With r²SCAN, we obtain for La6WO12 (R-3) a G of 54 GPa and an E of 143 GPa.
Calculations on orthorhombic FeLaO3 (Pnma, #62) (ion: Cu, by: interstitial, directions: 1) with r2SCAN+U (on a learned potential's structures, which DFT didn't relax again where its forces were small, with any size correction from that potential's own relaxations) yield a lowest energy barrier for long-range migration of interstitial Cu of 0.52 eV.
With r2SCAN+rVV10, we obtain for RbSbS3 (P21, #4) a ρ_calc of 3.44 g/cc, a formation energy ΔEcp relative to the most competing phases of 40 meV per atom and a cohesive energy of 3.23 eV per atom.
Calculations on the BeCdS2 (110) surface (I-42d, #122) with r²SCAN yield a surface energy γ of 0.54 J m⁻².
With r²SCAN, we obtain for the Al2NiMg (102) surface (P4/mmm, #123) (spin-unpolarized) a vacuum work function of 4.19 eV.
Calculations on TiAlLaBaO6 (Pmmm, #47) with r²SCAN yield a mean atomic volume of 11.8 Å³ per atom.
With r²SCAN, we obtain for the (100) surface of YZn (Cmcm) a vacuum work function of 3.15 eV.
Calculations on Be31CrC16 (I-43m, #217) with r²SCAN yield a ΔHf of -0.20 eV per atom.
With r²SCAN, we obtain for Tc2Ti15Ca15O48 (P1, #1) a ΔHf of -3.29 eV per atom.
Calculations on Mg23Nd6 (Fm-3m, #225) with r²SCAN yield a ΔHf of -0.10 eV per atom.
Calculations on the Al10Zn4Mo5Mg (121) surface (I4/m, #87) with r²SCAN yield a surface energy γ of 2.10 J m⁻².
Calculations on ZrHf2C2F2 (R-3m, #166) with r²SCAN yield a net spin moment of 0.00 μB/atom.
Calculations on ScRbF4 (Cmc21, #36) with r²SCAN yield a G of 18 GPa and an E of 45 GPa.
Calculations on Cu6KO8 (Pmmm, #47) with r²SCAN (remark: with most of the surface rearranged) yield a weighted surface energy γ̄ (Wulff shape) of 0.49 J m⁻², a largest {hkl} Wulff area fraction of 46 %, a flatness of the Wulff polyhedron of 2.31, a crystal elongation from the Wulff construction of 1.29, an equilibrium crystal shape (ECS) sphericity Ψ of 0.77 and a nanoparticle formation energy (size 5 nm) of -0.752 eV per atom.
With r2SCAN+rVV10, we obtain for Bi2O2Te (I4/mmm, #139) a mean atomic volume of 20.0 Å³ per atom.
With r²SCAN, we obtain for Zn3SrTe4 (I-42m, #121) a bulk modulus K of 39 GPa.